First-principles data

- Mo3N2 (C2/c), neutral Mo interstitial, 30-atom cell, Mo-rich: DFT-r2SCAN (remark: doubtful) defect formation energy 6.35 eV
- HfZr2TiSi8 (Amm2), neutral Zr vacancy defect, relative to the pure elements, supercell of 36 atoms: r²SCAN+SOC (remark: doubtful: it includes the strain energy of another functional's geometry) defect formation energy 3.83 eV
- NbRhSi (Pnma), neutral antisite Nb on the Rh sublattice, relative to the pure elements, supercell of 24 atoms: r²SCAN+SOC (remark: doubtful: it includes the strain energy of another functional's geometry) defect formation energy 2.17 eV
- Ag5Al7 (Pm), neutral Ag vacancy defect (site 3 of 4), supercell size: 24 atoms, chemical potential limit: Al-rich: r²SCAN+SOC (remark: doubtful: it includes the strain energy of another functional's geometry) defect formation energy 0.60 eV